1. Si, (111) face, 15.7 Å film, hydrogen-capped: DFT-PBEsol slab thickness between the outermost non-H nuclei 13.29 Å, smallest separation between two non-hydrogen atoms 2.348 Å
2. zinc-blende SiGe [F-43m], (110) surface, 9.8 Å film, hydrogen-capped: DFT (r2SCAN) slab thickness between the outermost non-H nuclei 7.801 Å, smallest separation between two non-hydrogen atoms 2.389 Å
3. 4H-Ge, (0001) face, 13.1 Å film, hydrogen-capped: DFT-PBEsol slab thickness between the outermost non-H nuclei 10.58 Å, smallest separation between two non-hydrogen atoms 2.447 Å
4. SnGe [R-3m], (0001) face, 14.3 Å film, hydrogen-capped: DFT-PBE slab thickness between the outermost non-H nuclei 11.34 Å, smallest separation between two non-hydrogen atoms 2.489 Å